Calculations on a Hf_Ga center in GaP₂O₂N₃ (space group Pbam) with the study of a defect in HSE06 (with r2SCAN's lattice and size correction) yield a HSE06 depth of the Hf donor level below the CBM of 1.11 eV, a HSE06 defect acceptor level above the VBM of 3.45 eV and a deepest defect level from the nearest band edge (HSE06) of 1.11 eV.